Computed values

formula  symmetry  system  method  remark  result
indium zinc oxide (amorphous, 1 In per 5 Zn)  -  Zn atom (bonded to 4 O at 1.93 to 2.00 Å) (the higher in coupling of 2 such), defect-free quenched configuration #2  r²SCAN with semicore states  such values missed their lab check; a learned potential made the glass  ⁶⁷Zn quadrupole coupling constant (C_Q) 15.8 MHz
reaction SiCl2I2* → SiCl2I* + I* on Si-terminated ZrSi2(021) (axes c < a < b)  -  -  optB88-vdW//rev-vdW-DF2  not checked against measurements  reaction energy E<sub>rxn</sub>, non-interacting separate adsorbates -1.75 eV
Ca<sub>2</sub>Ag<sub>7</sub>  Cmcm  geometry optimized at the r²SCAN level, axis convention b < a < c  r²SCAN  -  average carrier speed at the Fermi level 7.43 ×10⁵ m/s
gas-phase CoO(OH)<sub>2</sub> fragmentation yielding CoO(OH) and OH  -  -  r²SCAN-D4//ωB97X-D3(BJ)  not checked against measurements; the double hybrid and the other functionals disagree  BDE at 0 K 2.82 eV